At the DFT-r2SCAN level, MgYCo₂Cu₂ in Imm2, no. 44 (remark: doubtful: the cell and its end members may not have kept one structure) shows an excess enthalpy over a mechanical mixture of F-43m MgYCu₄ and F-43m MgYCo₄ of 49.13 meV/atom.